Calculated properties

Formula & Case & Functional & Remark & Core-level Ta 4f7/2 binding-energy shift (relative to the substrate's own line) [eV] \\
\hline
clean c-TaN(100) with a distorted structure & surface Ta atom (bonded to 5 N, and to S of the adsorbate; 0.1 Å below the adsorbate-free surface's top heavy atom) beside reacted SF4 (split into S (on Ta) and 4 × F (on Ta)), coverage 0.65 per nm² & PBEsol ΔSCF on r2SCAN+rVV10 geometries & its lab check passed, but had no case like this; the thin slab distorts; the surface is metastable, as it has a lower form; the slab is probably too thin, so it may be 0.4 eV off; other products may be lower & 0.28 \\